Formula & Symmetry & Theory & Result \\
\hline
YHBr$_3$ & P2/c & r2SCAN+rVV10 & theoretical E$_g$^dir 4.37 eV \\
Sn$_4$Pd$_3$MnSr$_2$ & P-4m2 & r²SCAN & mean Sr Bader volume 19.8 Å^3; mean Mn Bader volume 17.1 Å^3; mean Pd Bader volume 24.8 Å^3; mean Sn Bader volume 26.1 Å^3 \\
HgLiKS$_2$ & I-4m2 & r²SCAN & average Bader charge of K 0.85 e; average Bader charge of Li 0.89 e; average Bader charge of Hg 0.36 e; average Bader charge of S -1.05 e \\
Cm$_3$CoAl$_3$Ge$_2$ & P-62m & r²SCAN & absolute local spin moment on curium including SOC 6.57 μ_B; magnitude of the spin contribution to the cobalt magnetic moment in the presence of SOC 0.38 μ_B; net spin magnetisation including spin-orbit coupling 21.33 μB per formula unit \\